wurtzite BN by GGA-PBEsol → modulus of rigidity (Hill average) 389.5 GPa, Young's modulus E in the Hill approximation 875.0 GPa, elastic constant C11 951.0 GPa, elastic constant C12 139.8 GPa, elastic constant C13 62.17 GPa [measured: BN (cubic, F-43m): shear modulus 405 GPa (polycrystal, 298 K, binderless sintered, grain size 2-12 um); BN (hexagonal, P63/mmc): Young's modulus 85.495 GPa (ceramic, 298 K, hot-pressed, parallel to pressing)]
Mg3As2 (Pn-3m) by GGA-PBE (remark: doubtful) → orientationally averaged electronic relative permittivity εr,∞ 10.59, direction-averaged n(0) 3.254
Cu2SnGeO6 (R3, #146) by SevenNet-l3i5+D3(BJ) (machine-learned potential) → bulk modulus K 191 GPa
ZnSiBi2 (I-42d) by PBE+D3(BJ) (remark: doubtful) → density of states within about 0.2 eV of the Fermi energy 0.043 states/eV per atom
PbSb2Nb2O9 (I4/mmm, #139) by LDA → conduction-band effective mass 0.45 mₑ
FeNi5O6 (C2/m, #12), +2% biaxial strain in the (001) plane by SevenNet-0 (machine-learned potential) (remark: not the ground state) → atomic volume 10 A^3/atom
SrAl2ZrO6 (P4/mmm) by MACE-MPA-0 (machine-learned potential) (remark: without LO-TO splitting) → top zone-centre optical mode 820 1/cm
RhCo4Ni (P3m1, #156), +0.75% uniaxial strain along [1-100] by BLYP → density of states within about 0.2 eV of the Fermi energy 1.228 states/eV per atom, spin polarization around the Fermi energy -48.56 %, largest on-site spin moment 1.701 μB